Calculations on Al(C2H5)F adsorbed on the Al/Co-terminated CoAl(110) surface with rev-vdW-DF2 yield an adsorbate Al–F bond length of 1.82 Å.
Calculations on Al(N(CH3)2)3F adsorbed on Al/Rh-terminated RhAl(110) with rev-vdW-DF2 yield an adsorbate Al–F bond length of 1.69 Å.